Computed values

compound & case & theory & remark & initial-state contribution to the O 1s binding energy shift from the average over O atoms in the defect-free film [eV] & defect-induced initial-state shift in the O 1s binding energy of the same atom [eV] \\
\hline
glassy InGaZnO$_4$ & O atom (bonded to 1 In, 1 Ga and 1 Zn; 3.54 Å from the defect) at an O vacancy holding one H (charge +1; as H on metal; the missing O was bonded to 2 In and 1 Ga; nearest metals Ga at 1.8 Å, In at 2.2 Å, In at 3.0 Å, Ga at 3.7 Å and Ga at 3.7 Å) & r²SCAN & not checked against measurements; a learned potential made the glass; without the cell's charged background, about 0.2 eV higher per unit of positive charge; with the core hole its sign may differ & -0.21 & 0.04 \\